First-principles data

r2SCAN+rVV10 run on hexagonal MoTe2(0001) with a SrSe(100) overlayer finished: work of separation = 0.346 J/m², shortest distance across = 3.79 Å, interface dipole = -0.207 eV
r2SCAN+rVV10 run on MgSiAs2(101) with an Al(100) overlayer (remark: this method failed a lab check: work of separation) finished: work of separation = 0.988 J/m²